| crystal | symmetry | case | method | remark | result |
|---|---|---|---|---|---|
| lanthanum scandium sulfide (LaScS3) | #62 | - | r²SCAN | - | vibrational free energy at 50 K 37 meV per atom; vibrational free energy at 100 K 34 meV per atom; vibrational free energy at 200 K 18 meV per atom; vibrational free energy at 298 K -8 meV per atom; vibrational free energy at 600 K -130 meV per atom; vibrational free energy at 1000 K -350 meV per atom |
| magnesium tin oxide (MgSn2O3) | #62 | at 300 K | r²SCAN | - | lattice thermal conductivity along the a axis within a single 100 nm grain 1.9 W/(m K); lattice thermal conductivity κL of an individual 100 nm crystallite along the b axis 4.7 W/(m K); phonon thermal conductivity in the c direction inside one 100 nm grain 1.9 W/(m K) |
| K4CuV5O15Cl | #75 | - | r²SCAN and HSE06 | signs depend on the cell's orientation | piezo constant e14 -0.01 C/m²; piezo constant e15 0.13 C/m²; piezo constant e31 0.05 C/m²; piezo constant e33 0.38 C/m² |
| SrAu4Cd2 intermetallic | #139 | - | PBEsol + SOC | - | phonon energy ħω below which 50% of the resistivity ρ(77 K) arises 7.1 meV |